Simulation summary

Formula	Space group	Case	Theory	Remark	Result
the first intermediate in the aqueous cleavage of the Si-O bond of Si(NH2)2(OH)-OSiH3 (a cluster model of silicon oxynitride) by HF2⁻	-	3 further explicit waters, etchant at 1 mol/L, associative path; at this point: adduct	B3LYP-D4/C-PCM	-	Si–O distance to the leaving group 1.670 Å; interatomic distance between Si and F in the new bond 1.722 Å; angle θ between the newly formed bond and the bond to the leaving group (LG) 93 degrees
TaBr₅ on hydroxylated α-Al₂O₃(0001) with 15.3 bridging OH per nm²	-	coverage 0.73 per nm², intact	r2SCAN+rVV10	not checked against measurements; at best metastable, as a reacted form is lower in r2SCAN+rVV10; a bond of the surface opens	ΔE_ads (negative means binding) -1.22 eV
amorphous 2:1:1 indium-gallium-zinc oxide	-	Ga atom (bonded to 4 O; 2.87 Å from the defect) at an O vacancy holding two H (charge +2; as one H on metal and a hydroxyl; the missing O was bonded to 3 In; nearest metals In at 1.9 Å, In at 2.1 Å, In at 2.3 Å, In at 3.1 Å and Ga at 3.3 Å)	LAK on r2SCAN geometries	such values missed their lab check; a learned potential made the glass	NQCC C_Q for Ga-71 10.6 MHz
free pair of neutral lithium and yttrium atoms	-	lowest electronic state found, relative to the separate atoms	scalar-relativistic CCSD(T)	not checked against measurements	potential energy of interaction with the atoms 0.8 Å apart 73.23 eV; potential energy of interaction with the atoms 0.9 Å apart 49.22 eV; potential energy of interaction with the atoms 1 Å apart 33.18 eV; potential energy of interaction with the atoms 1.1 Å apart 22.34 eV; potential energy of interaction with the atoms 1.2 Å apart 15.08 eV; potential energy of interaction with the atoms 1.8 Å apart 1.883 eV
interstitial F in amorphous InGaZnO4 (cooled at 270 K/ps)	-	at a site where it rests at charge -1 as a fluoride ion, with F bonded to Ga at 2.02 Å, In at 2.32 Å, Fermi level at the conduction band minimum, against ½F2	r2SCAN meta-GGA	a learned potential made the glass; not checked against measurements; one site in one model	formation energy of the defect in the -1 charge state -3.14 eV
Si(100)-(2×1), with one H on each dimer atom	-	etch step (*Si)2(*SiH)SiF + H2O(g) → (*Si)2SiF(OH) + *SiH2 (H2O breaking the Si-Si dimer bond), 1.18 nm² cell	HSE06-D3(BJ)//r2SCAN+rVV10	not checked against measurements	reactant adsorption energy before reaction (negative means binding) -0.24 eV; reaction energy from the separated reactants to the product -0.99 eV
amorphous 2:1:2 indium-gallium-zinc oxide	-	O atom (bonded to 2 In, 1 Ga and 1 Zn at 1.87 to 2.22 Å), defect-free, quenched sample 2	r2SCAN with semicore states	such values missed their lab check; a learned potential made the glass	¹⁷O NMR quadrupolar coupling parameter C_Q -1.91 MHz
4H-SiC	P63mc	interstitial N	HSE06 hybrid DFT	a lower state may be missing; this method missed its lab check	lowest stable net charge -1 e